DFT results

formula; symmetry; system; theory; transverse speed of sound in a polycrystal [km/s]; elastic Debye temperature [K]
Sc₃Sb₂Te; C2/m; C2/m ordered phase; MACE-MPA-0 (machine-learned potential); 2.694; 301.4